First-principles data

formula	space group	case	method	remark	activation energy of diffusion at a fixed vacancy concentration [eV]
TaC	Fm-3m	Pd migration by the vacancy mechanism, on C's site, paired with a vacancy of C	PBEsol on r2SCAN geometries	the same calculation in r2SCAN missed its lab check	3.08
RuSi	Pm-3m	W migration by the vacancy mechanism, on Si's site, paired with a vacancy of Si	RPBE on r2SCAN geometries	the same calculation in r2SCAN missed its lab check; may not be converged with the cell's size; an upper bound	2.98
IrAl	Pm-3m	vacancy-mediated Si diffusion, on the Ir sublattice, in a pair with one Ir vacancy	RPBE on r2SCAN geometries	the same calculation in r2SCAN missed its lab check; an upper bound	3.39
IrSi	Pnma	vacancy-mediated In diffusion, Si-site species + V_Si pair, cell setting with b < a < c	r2SCAN meta-GGA	this method missed its lab check; an upper bound	1.04
Ni2Si	Pnma	Rh migration by the vacancy mechanism, on Ni's site, paired with a vacancy of Ni, axes b < a < c	optB86b-vdW on r2SCAN geometries	the same calculation in r2SCAN missed its lab check	1.10
Ni₃Si	Pm-3m	vacancy-mediated Al diffusion, on the Ni sublattice, in a pair with one Ni vacancy	PBEsol on r2SCAN geometries	the same calculation in r2SCAN missed its lab check; an upper bound	0.98
TaB₂	P6/mmm	vacancy-mediated Zn diffusion, on the Ta sublattice, in a pair with one Ta vacancy	optB86b-vdW on r2SCAN geometries	the same calculation in r2SCAN missed its lab check; an upper bound	5.18
RhAl	Pm-3m	vacancy-mediated Mn diffusion, on the Rh sublattice, in a pair with one Rh vacancy	PBEsol on r2SCAN geometries	the same calculation in r2SCAN missed its lab check; an upper bound	3.43
Ti₃SiC₂	P6₃/mmc	vacancy-mediated Au diffusion, on the Si sublattice, in a pair with one Si vacancy	r2SCAN meta-GGA	this method missed its lab check	0.55
Ta₂C	P-3m1	vacancy-mediated Na diffusion, on the Ta sublattice, in a pair with one Ta vacancy	RPBE on r2SCAN geometries	the same calculation in r2SCAN missed its lab check	2.61
PtAl₂	Fm-3m	vacancy-mediated Pd diffusion, on the Al sublattice, in a pair with one Al vacancy	RPBE on r2SCAN geometries	the same calculation in r2SCAN missed its lab check	0.76
TiC	Fm-3m	vacancy-mediated Rh diffusion, on the C sublattice, in a pair with one C vacancy	r2SCAN meta-GGA	this method missed its lab check	2.16
Ni₂Al₃	P-3m1	vacancy-mediated Mg diffusion, starting from Mg_Ni + V_Ni, lowest-energy pair with Mg moved to the Al site	RPBE on r2SCAN geometries	the same calculation in r2SCAN missed its lab check; an upper bound	1.65
ZrSi₂	Cmcm	vacancy-mediated Zn diffusion, on Si's site, paired with a Si vacancy, axes c < a < b	PBEsol on r2SCAN geometries	the same calculation in r2SCAN missed its lab check	1.44
RhSi	Pnma	Fe migration by the vacancy mechanism, on Rh's site, paired with a vacancy of Rh, axes b < a < c	optB86b-vdW on r2SCAN geometries	the same calculation in r2SCAN missed its lab check; an upper bound	2.45
HfC	Fm-3m	vacancy-mediated Ag diffusion, on the C sublattice, in a pair with one C vacancy	PBEsol on r2SCAN geometries	the same calculation in r2SCAN missed its lab check	3.52